Calculations on the O vacancy adjacent to a C dopant on an O site in m-HfO2 (at O sites with 4 Hf neighbors (average 2.20 Å) and 3 Hf neighbors (average 2.08 Å), spin moment 0 μB in the +2 charge state and 1 μB in the +1 charge state, with the +2 charge state in a metastable structure) with HSE06 + one-dimensional multiphonon theory (remark: one charge is never the lowest (negative U); a lower electronic state was found; the carrier changes its orbital on the way; one vibration describes it poorly; the host also self-traps holes; such values missed their lab check badly, and real capture can be far faster) yield a direct non-radiative multiphonon capture cross-section for holes at 300 K, defect initially in charge state +1 of 6.3e-20 cm², a direct non-radiative multiphonon capture cross-section for holes at 150 K, defect initially in charge state +1 of 5e-21 cm², a direct non-radiative multiphonon capture cross-section for holes at 450 K, defect initially in charge state +1 of 2.4e-19 cm², a direct multiphonon rate coefficient for hole capture at T = 300 K into the defect with initial charge q = +1 of 4.2e-13 cm³/s and an Ea(σp) near 300 K, q = +1 before capture of 0.09 eV. Calculations on a Na dopant on a Ga site in beta-Ga2O3 (C2/m, no. 12) (6-coordinate Ga site, mean Ga–O bond length 2.00 Å, spin-only moments 1 μB (charge +1) and 0 μB (charge 0)) with HSE06 + one-dimensional multiphonon theory (remark: the carrier changes its orbital on the way; the host also self-traps holes; from an extrapolated curve; near or past the s-wave limit, so it only shows fast capture; such values missed their lab check badly, and real capture can be far faster) yield a direct non-radiative multiphonon capture cross-section for holes at 300 K, defect initially in charge state 0 of 2e-14 cm², a direct non-radiative multiphonon capture cross-section for holes at 150 K, defect initially in charge state 0 of 3.1e-14 cm², a direct non-radiative multiphonon capture cross-section for holes at 450 K, defect initially in charge state 0 of 1.4e-14 cm², a direct multiphonon rate coefficient for hole capture at T = 300 K into the defect with initial charge q = 0 of 1.2e-07 cm³/s and an Ea(σp) near 300 K, q = 0 before capture of -0.02 eV. With HSE06 + one-dimensional multiphonon theory, we obtain for the Ti vacancy in tetragonal TiSrO3 (I4/mcm, no. 140) (N↑ − N↓ equivalent to 0 μB at q = 0 and 1 μB at q = -1, higher-lying local minimum at q = 0) (remark: a lower electronic state was found; one charge is never the lowest (negative U); one charge would lose its carrier to a band; depends on the cell's size; may include a distortion of the host itself; other routes probably dominate; such values missed their lab check badly, and real capture can be far faster) a direct non-radiative multiphonon capture cross-section for holes at 300 K, defect initially in charge state -1 of 1.3e-19 cm², a direct non-radiative multiphonon capture cross-section for holes at 150 K, defect initially in charge state -1 of 5.4e-23 cm², a direct non-radiative multiphonon capture cross-section for holes at 450 K, defect initially in charge state -1 of 2.5e-18 cm², a direct multiphonon rate coefficient for hole capture at T = 300 K into the defect with initial charge q = -1 of 8.8e-13 cm³/s and an Ea(σp) near 300 K, q = -1 before capture of 0.22 eV. Calculations on a Co dopant on an Al site in rhombohedral AlLaO3 (N↑ − N↓ equivalent to 2 μB at q = 0 and 3 μB at q = -1, higher-lying local minimum at q = 0) with HISS + one-dimensional multiphonon theory with HSE06 coupling (remark: a lower electronic state was found; from an extrapolated curve; other routes probably dominate; such values missed their lab check badly, and real capture can be far faster) yield a direct non-radiative multiphonon capture cross-section for holes at 300 K, defect initially in charge state -1 of 2.6e-17 cm². With r2SCAN + one-dimensional multiphonon theory with HSE06 coupling, we obtain for F on C's site next to a vacancy of C in 4H-SiC (P63mc) (on the hexagonal site of C and the quasi-cubic site of C, net spin 0 μB at charge +1 and 1 μB at charge 0, in a metastable form at charge 0) (remark: it has rearranged away from the named sites; from an extrapolated curve; such values missed their lab check badly, and real capture can be far faster) an electron-capture cross section of the +1 charge state at 300 K, direct multiphonon process of 2.3e-14 cm². Calculations on Cd on Ga's site next to a vacancy of Ga in wurtzite GaN (P63mc) (net spin 1 μB at charge +1 and 0 μB at charge 0) with HSE06 + one-dimensional multiphonon theory (remark: the same atoms are lower as another defect; from an extrapolated curve; such values missed their lab check badly, and real capture can be far faster) yield a direct non-radiative multiphonon capture cross-section for holes at 300 K, defect initially in charge state 0 of 2.8e-16 cm², a direct non-radiative multiphonon capture cross-section for holes at 150 K, defect initially in charge state 0 of 2.5e-16 cm², a direct non-radiative multiphonon capture cross-section for holes at 450 K, defect initially in charge state 0 of 3.9e-16 cm², a direct multiphonon rate coefficient for hole capture at T = 300 K into the defect with initial charge q = 0 of 2.8e-09 cm³/s and an Ea(σp) near 300 K, q = 0 before capture of 0.02 eV. With HISS + one-dimensional multiphonon theory with HSE06 coupling, we obtain for a Ni dopant on a Sn site in cassiterite (SnO2) (N↑ − N↓ equivalent to 0 μB at q = 0 and 1 μB at q = -1, higher-lying local minimum at q = -1) (remark: a lower electronic state was found; from an extrapolated curve; depends on where the coupling is taken; such values missed their lab check badly, and real capture can be far faster) an electron-capture cross section of the 0 charge state at 300 K, direct multiphonon process of 5.7e-21 cm². With HSE06 + one-dimensional multiphonon theory, we obtain for O on As's site in zinc-blende GaAs (F-43m) (net spin 0 μB at charge +1 and 1 μB at charge 0) (remark: one charge is never the lowest (negative U); such values missed their lab check badly, and real capture can be far faster) a direct non-radiative multiphonon capture cross-section for holes at 300 K, defect initially in charge state 0 of 7.8e-19 cm², a direct non-radiative multiphonon capture cross-section for holes at 150 K, defect initially in charge state 0 of 3.1e-21 cm², a direct non-radiative multiphonon capture cross-section for holes at 450 K, defect initially in charge state 0 of 1.2e-17 cm², a direct multiphonon rate coefficient for hole capture at T = 300 K into the defect with initial charge q = 0 of 1.2e-11 cm³/s and an Ea(σp) near 300 K, q = 0 before capture of 0.19 eV.